{"compound": "A15 Nb3Ir", "system": "(100) face, half a plane of Nb termination above Nb2Ir", "method": "r2SCAN", "outer atoms move out from slab middle (Nb) [Å]": -0.17}
{"compound": "alpha-BaZn2As2", "space_group": "Pnma, No. 62", "system": "(101) face, As termination above Zn", "method": "r2SCAN", "mean surface energy [J/m²]": 0.72, "mean tensile surface stress averaged over directions [N/m]": 0.3}